HSE06 on r2SCAN geometries gives hydrogen interstitial at an a-type edge dislocation threading along [0001] in gallium(III) nitride in P6_3mc (Burgers vector 1/3⟨11-20⟩, line along [0001], glide plane (1-100), core structure: 8 ring, one defect per 10.4 Å of line) (remark: not checked against measurements) a ground-state charge of the core-segregated defect with EF at the middle of the band gap of 1 e, a most stable charge state in the bulk with the Fermi level at mid-gap of 1 e, a charge transition level ε(+1/0) at the dislocation core, relative to the bulk VBM of 2.06 eV, a charge transition level ε(0/-1) at the dislocation core, relative to the bulk VBM of 2.18 eV and a +1/-1 charge-state transition energy in the bulk crystal, away from the dislocation, referenced to the bulk valence band edge of 2.83 eV.
HSE06 on r2SCAN geometries predicts that interstitial Ar at the perfect 60° dislocation in silicon in Fd-3m (Burgers vector 1/2⟨110⟩, line along ⟨110⟩, glide plane (111), core structure: glide set, with a 5/7 ring and its core atoms paired along the line, one defect per 15.4 Å of line) (remark: not checked against measurements) has a ground-state charge of the core-segregated defect with EF at the middle of the band gap of 0.00 e, a most stable charge state in the bulk with the Fermi level at mid-gap of 0.00 e, a +2/+1 charge-state transition energy in the bulk crystal, away from the dislocation, referenced to the bulk valence band edge of 0.14 eV and a +1/0 charge-state transition energy in the bulk crystal, away from the dislocation, referenced to the bulk valence band edge of 0.29 eV.